exchange reaction NbI5(g) + BCl3(g) → NbClI4(g) + BCl2I(g)
functional: CCSD(T)//ωB97X-D3(BJ)
remark: not checked against measurements
ΔH of reaction at 298 K: 22.6 kJ mol⁻¹